First-principles data

Formula; Symmetry; Case; Functional; Partial charge on antimony from Bader analysis [e]; Local magnetic moment on Sb [Bohr magnetons]; Defect relaxation volume [Å3]; d_min(Sb-Mo) [Å]; d_min(Sb-Si) [Å]
molybdenum disilicide; No. 139; antimony at the silicon position (SbSi); r2SCAN; -0.04; 0; 9.5; 2.65; 2.70